Computed values

* Cu native-oxide surrogate, Cu2O(100) with 5.6 bridging OH per square nanometer, reaction O-H* + CoCp(CO)2 → O-Co(CO)2* + CpH (CoCp(CO)2 = dicarbonyl(cyclopentadienyl)cobalt), surface cell area 1.43 nm²: r2SCAN+rVV10 (remark: its electronic state is in doubt) Bader charge on the reacting O atom in the transition state -1.11 e, Bader charge on the reacting H atom in the transition state 0.40 e, Bader charge on the reacting Co atom in the transition state 0.77 e
* unmodified ruthenium (0001), ordered monolayer of the amine C4H11N (R-NH2 → RNH2*, R = butyl), 4.54 molecules/nm², 2 per cell: rev-vdW-DF2 total number of gauche linkages in the tails 0 per cell, mean molecule–substrate bond count 1 per molecule, average length of the bonds between the molecule's nitrogen and surface ruthenium 2.23 Å
* gaseous Ge(vinyl)3, name: trivinylgermanium: ωB97X-D3(BJ) q_Hirshfeld(Ge) 0.29 e, Hirshfeld charge on each vinyl ligand -0.10 e, Hirshfeld atomic spin population of germanium 0.65, Hirshfeld spin population on each vinyl ligand 0.12
* molybdenum disilicide (No. 139), substitutional Rh impurity at the Mo site (Rh_Mo): PBEsol + defect scattering theory (remark: not checked against measurements; only the initial slope, as a whole at.% may add far less; may not be converged with the cell's size) Tr(Δρ_0)/(3c) (c → 0) 105 μΩ cm per at.%